{"compound": "CeIr5", "space_group": "P6/mmm, no. 191", "method": "r²SCAN", "unscreened Drude plasma frequency ħω_p [eV]": 4.62, "smallest principal Drude plasma energy ħω_p [eV]": 4.13, "lowest plasmon energy [eV]": 10.52, "plasmonic FOM (−Re ε/Im ε) at 633 nm": 0.67, "opaque-surface solar absorptance α_sol [%]": 28, "visible transmittance T_vis at a film thickness of 10 nm [%]": 17}
{"compound": "Ni4Al", "space_group": "I4/m", "method": "r²SCAN", "unscreened Drude plasma frequency ħω_p [eV]": 5.02, "lowest plasmon energy [eV]": 13.03, "plasmonic FOM (−Re ε/Im ε) at 633 nm": 0.53, "opaque-surface solar absorptance α_sol [%]": 32, "visible transmittance T_vis at a film thickness of 10 nm [%]": 23, "spectral width of the hyperbolic regime [eV]": 0.00}
{"compound": "TiTaSi", "space_group": "Fddd, no. 70", "method": "r²SCAN", "unscreened Drude plasma frequency ħω_p [eV]": 3.23, "smallest principal Drude plasma energy ħω_p [eV]": 2.11, "lowest plasmon energy [eV]": 20.29, "opaque-surface solar absorptance α_sol [%]": 45, "visible transmittance T_vis at a film thickness of 10 nm [%]": 20, "spectral width of the hyperbolic regime [eV]": 0.00}
{"compound": "Mg5Ru", "space_group": "C2/m, no. 12", "method": "r²SCAN", "unscreened Drude plasma frequency ħω_p [eV]": 4.48, "smallest principal Drude plasma energy ħω_p [eV]": 3.89, "lowest plasmon energy [eV]": 11.86, "opaque-surface solar absorptance α_sol [%]": 39, "visible transmittance T_vis at a film thickness of 10 nm [%]": 20, "spectral width of the hyperbolic regime [eV]": 0.00}
{"compound": "SrAuZn2In", "space_group": "Imm2, no. 44", "method": "r²SCAN", "unscreened Drude plasma frequency ħω_p [eV]": 5.89, "smallest principal Drude plasma energy ħω_p [eV]": 5.43, "lowest plasmon energy [eV]": 10.50, "plasmonic FOM (−Re ε/Im ε) at 633 nm": 0.92, "opaque-surface solar absorptance α_sol [%]": 30, "visible transmittance T_vis at a film thickness of 10 nm [%]": 31}
{"compound": "Sr3PtAu2", "space_group": "Cmmm, no. 65", "method": "r²SCAN", "unscreened Drude plasma frequency ħω_p [eV]": 5.16, "smallest principal Drude plasma energy ħω_p [eV]": 5.06, "lowest plasmon energy [eV]": 1.57, "transparency bandwidth above the plasmon resonance [eV]": 0.00, "opaque-surface solar absorptance α_sol [%]": 44, "visible transmittance T_vis at a film thickness of 10 nm [%]": 38}
{"compound": "Sr2MgRh4Ga3", "space_group": "P-4m2, no. 115", "method": "r²SCAN", "unscreened Drude plasma frequency ħω_p [eV]": 3.21, "smallest principal Drude plasma energy ħω_p [eV]": 2.57, "lowest plasmon energy [eV]": 12.45, "plasmonic FOM (−Re ε/Im ε) at 633 nm": 0.30, "opaque-surface solar absorptance α_sol [%]": 39, "visible transmittance T_vis at a film thickness of 10 nm [%]": 28}
{"compound": "ScFeCoSi2", "space_group": "I-4m2, no. 119", "method": "r²SCAN", "unscreened Drude plasma frequency ħω_p [eV]": 4.43, "smallest principal Drude plasma energy ħω_p [eV]": 3.87, "lowest plasmon energy [eV]": 18.92, "plasmonic FOM (−Re ε/Im ε) at 633 nm": 0.07, "opaque-surface solar absorptance α_sol [%]": 48, "visible transmittance T_vis at a film thickness of 10 nm [%]": 40}
{"compound": "V2AlC MAX phase", "space_group": "P63/mmc, no. 194", "method": "r²SCAN", "unscreened Drude plasma frequency ħω_p [eV]": 4.07, "smallest principal Drude plasma energy ħω_p [eV]": 2.21, "lowest plasmon energy [eV]": 13.40, "opaque-surface solar absorptance α_sol [%]": 49, "visible transmittance T_vis at a film thickness of 10 nm [%]": 26, "spectral width of the hyperbolic regime [eV]": 0.00}
{"compound": "Au8In3Ga2", "space_group": "C2/m", "method": "r²SCAN", "unscreened Drude plasma frequency ħω_p [eV]": 5.77, "smallest principal Drude plasma energy ħω_p [eV]": 5.05, "lowest plasmon energy [eV]": 10.86, "plasmonic FOM (−Re ε/Im ε) at 633 nm": 1.1, "opaque-surface solar absorptance α_sol [%]": 22, "visible transmittance T_vis at a film thickness of 10 nm [%]": 22}
{"compound": "Ti2Pt8Si", "space_group": "Immm, no. 71", "method": "r²SCAN", "unscreened Drude plasma frequency ħω_p [eV]": 1.98, "smallest principal Drude plasma energy ħω_p [eV]": 1.78, "lowest plasmon energy [eV]": 23.45, "opaque-surface solar absorptance α_sol [%]": 41, "visible transmittance T_vis at a film thickness of 10 nm [%]": 13, "spectral width of the hyperbolic regime [eV]": 0.00}
{"compound": "In6GaBi2", "space_group": "C2/m, no. 12", "method": "r²SCAN+rVV10", "unscreened Drude plasma frequency ħω_p [eV]": 6.09, "smallest principal Drude plasma energy ħω_p [eV]": 5.21, "lowest plasmon energy [eV]": 11.61, "plasmonic FOM (−Re ε/Im ε) at 633 nm": 1.3, "opaque-surface solar absorptance α_sol [%]": 17, "visible transmittance T_vis at a film thickness of 10 nm [%]": 13}
{"compound": "Ni2Pt3Zn", "space_group": "P4/mmm, no. 123", "method": "r²SCAN", "unscreened Drude plasma frequency ħω_p [eV]": 6.17, "smallest principal Drude plasma energy ħω_p [eV]": 5.49, "plasmonic FOM (−Re ε/Im ε) at 633 nm": 0.32, "opaque-surface solar absorptance α_sol [%]": 31, "visible transmittance T_vis at a film thickness of 10 nm [%]": 20, "spectral width of the hyperbolic regime [eV]": 0.00}
{"compound": "Hf2Pt9Sb", "space_group": "P4/mmm, no. 123", "method": "r²SCAN", "unscreened Drude plasma frequency ħω_p [eV]": 2.20, "smallest principal Drude plasma energy ħω_p [eV]": 1.39, "lowest plasmon energy [eV]": 13.54, "opaque-surface solar absorptance α_sol [%]": 45, "visible transmittance T_vis at a film thickness of 10 nm [%]": 13, "spectral width of the hyperbolic regime [eV]": 0.00}
{"compound": "Sr3Pd7B2", "space_group": "R-3m, no. 166", "method": "r²SCAN", "unscreened Drude plasma frequency ħω_p [eV]": 2.76, "smallest principal Drude plasma energy ħω_p [eV]": 2.22, "lowest plasmon energy [eV]": 21.25, "opaque-surface solar absorptance α_sol [%]": 44, "visible transmittance T_vis at a film thickness of 10 nm [%]": 29, "spectral width of the hyperbolic regime [eV]": 0.00}
{"compound": "La5CoGa2", "space_group": "Pbam, no. 55", "method": "r²SCAN", "unscreened Drude plasma frequency ħω_p [eV]": 1.97, "smallest principal Drude plasma energy ħω_p [eV]": 1.68, "lowest plasmon energy [eV]": 11.14, "plasmonic FOM (−Re ε/Im ε) at 633 nm": 0.06, "opaque-surface solar absorptance α_sol [%]": 40, "visible transmittance T_vis at a film thickness of 10 nm [%]": 22}
{"compound": "NdPdP", "space_group": "P63/mmc, no. 194", "method": "r²SCAN", "unscreened Drude plasma frequency ħω_p [eV]": 2.76, "smallest principal Drude plasma energy ħω_p [eV]": 1.64, "lowest plasmon energy [eV]": 15.18, "opaque-surface solar absorptance α_sol [%]": 55, "visible transmittance T_vis at a film thickness of 10 nm [%]": 31, "spectral width of the hyperbolic regime [eV]": 0.23}
{"compound": "ZnGa4Al2", "space_group": "P21/m, no. 11", "method": "r²SCAN", "unscreened Drude plasma frequency ħω_p [eV]": 6.92, "smallest principal Drude plasma energy ħω_p [eV]": 5.48, "lowest plasmon energy [eV]": 14.04, "plasmonic FOM (−Re ε/Im ε) at 633 nm": 1.5, "opaque-surface solar absorptance α_sol [%]": 14, "visible transmittance T_vis at a film thickness of 10 nm [%]": 8}
{"compound": "CoTeS", "space_group": "P3m1, no. 156", "method": "r²SCAN+rVV10", "unscreened Drude plasma frequency ħω_p [eV]": 4.41, "smallest principal Drude plasma energy ħω_p [eV]": 2.89, "lowest plasmon energy [eV]": 6.78, "opaque-surface solar absorptance α_sol [%]": 46, "visible transmittance T_vis at a film thickness of 10 nm [%]": 23, "spectral width of the hyperbolic regime [eV]": 0.00}
{"compound": "Ca3Cu6Ga2", "space_group": "Im-3m, no. 229", "method": "r²SCAN", "unscreened Drude plasma frequency ħω_p [eV]": 3.90, "lowest plasmon energy [eV]": 12.54, "plasmonic FOM (−Re ε/Im ε) at 633 nm": 0.56, "opaque-surface solar absorptance α_sol [%]": 36, "visible transmittance T_vis at a film thickness of 10 nm [%]": 36, "average interband ε₂ between 800 and 2500 nm": 30}
{"compound": "LiY3S4", "space_group": "Pm-3m", "method": "r²SCAN", "unscreened Drude plasma frequency ħω_p [eV]": 4.99, "lowest plasmon energy [eV]": 2.27, "onset of interband transitions [eV]": 1.40, "transparency bandwidth above the plasmon resonance [eV]": 1.91, "plasmonic FOM (−Re ε/Im ε) at 633 nm": 1.1, "opaque-surface solar absorptance α_sol [%]": 48}
{"compound": "Ca3Y5", "space_group": "P4/mmm", "method": "r²SCAN", "unscreened Drude plasma frequency ħω_p [eV]": 1.42, "smallest principal Drude plasma energy ħω_p [eV]": 0.41, "lowest plasmon energy [eV]": 10.47, "plasmonic FOM (−Re ε/Im ε) at 633 nm": 0.51, "opaque-surface solar absorptance α_sol [%]": 42, "visible transmittance T_vis at a film thickness of 10 nm [%]": 40}
{"compound": "Y5Sn4", "space_group": "P63/mcm, no. 193", "method": "r²SCAN", "unscreened Drude plasma frequency ħω_p [eV]": 1.92, "smallest principal Drude plasma energy ħω_p [eV]": 1.49, "lowest plasmon energy [eV]": 13.67, "opaque-surface solar absorptance α_sol [%]": 50, "visible transmittance T_vis at a film thickness of 10 nm [%]": 28, "spectral width of the hyperbolic regime [eV]": 0.00}
{"compound": "BaGaAs", "space_group": "C2/m, no. 12", "method": "r²SCAN+rVV10", "unscreened Drude plasma frequency ħω_p [eV]": 1.54, "smallest principal Drude plasma energy ħω_p [eV]": 1.27, "lowest plasmon energy [eV]": 11.00, "onset of interband transitions [eV]": 0.42, "opaque-surface solar absorptance α_sol [%]": 63, "visible transmittance T_vis at a film thickness of 10 nm [%]": 39}